Computed values

[rev-vdW-DF2//r2SCAN+rVV10] otherwise H-saturated Si(001)(2×1) containing rebonded SB steps, reaction Si2H6(g) → Si2H5* + H* (dissociative adsorption) at two neighbouring rebonded atoms at a step's foot (bare Si and bare Si), 4.73 nm² surface cell (remark: not checked against measurements): adsorption energy of the reactant before it reacts (negative values mean binding) = -0.46 eV, E_rxn (product vs. separated reactants) = -2.58 eV
[HSE06-D3(BJ)//r2SCAN+rVV10 with a CCSD(T) cluster correction] α-cristobalite SiO2(101) surface with 4.9 single silanol groups/nm², reaction O-H* + SiHCl3 → O-SiCl3* + H2 (first ligand exchange), 1.63 nm² supercell (remark: not checked against measurements): ΔE_ads of the pre-reaction complex (negative when bound) = -0.50 eV, reaction energy from separated reactants to separated products = -1.37 eV, E(adsorbed products before desorption) − E(separated reactants) = -1.43 eV, ΔE for desorption of the volatile product = 0.06 eV